Computed values

When the reaction NMe3 → C3H9N* (in which the surface's N-Si bond parts; NMe3 = trimethylamine) on a-Si3N4 with 4.3 NH2/nm² and 4.3 NH/nm² (1.16 nm² cell) is calculated with r²SCAN+rVV10 (remark: one patch of a glass that a learned potential made; the slab has a lower form), the dTS(N–Si) of the bond formed in the reaction is 2.30 Å, the N–Si separation at the saddle point for the bond that breaks is 2.61 Å, the minimum possible magnitude of the transition state's imaginary frequency is 170 1/cm and the ZPE(TS) − ZPE(separated reactants) is 0.08 eV.
When the reaction N2(g) → N2* (addition to dangling bonds; one N atom bonds to each site) at two neighbouring atoms of a step's edge (bare Si and bare Si) on otherwise H-terminated 4H-SiC(000-1) with bilayer steps (2.62 nm² cell) is calculated with r²SCAN+rVV10 (remark: its electronic state is in doubt), the TS bond distance N-Si, shorter of the two bonds formed in the reaction is 2.31 Å, the TS bond distance N-Si, longer of the two bonds formed in the reaction is 4.52 Å and the lower-bound estimate of the transition structure's imaginary frequency is 138 1/cm.
We ran r²SCAN+rVV10 on the reaction NH3(g) → NH2* + H* (dissociative adsorption) at neighbouring atoms of two dimers in one row (bare Si and bare Si) on otherwise H-covered Si(001)-2×1 (2.36 nm² cell) and found that its d(N–Si) at the TS (bond formed) is 1.84 Å, its d(H–Si) at the TS (bond formed) is 1.85 Å, its transition-state interatomic distance of the N–H bond broken in the reaction is 1.39 Å and its lower-bound estimate of the transition structure's imaginary frequency is 1274 1/cm.
We ran r²SCAN+rVV10 on the reaction NH3(g) → NH2* + H* (dissociative adsorption; NH2 goes to the Si atom and H to the Ge atom) at the two atoms of one dimer (bare Si and bare Ge) on clean Si(001) 2×1 (2.36 nm² cell) and found that its d(N–Si) at the TS (bond formed) is 1.83 Å, its d(H–Ge) at the TS (bond formed) is 1.77 Å, its transition-state interatomic distance of the N–H bond broken in the reaction is 1.51 Å and its lower-bound estimate of the transition structure's imaginary frequency is 1284 1/cm.